Calculated properties

Mo₂Ru₃RhSi₂ (I4mm) was studied in MS-PBEl (remark: doubtful: the cell and its end members may not have kept one structure), where its mixing enthalpy with respect to P4/mmm MoRu₂Si and P4/mmm MoRh₂Si equals -19.63 meV per atom.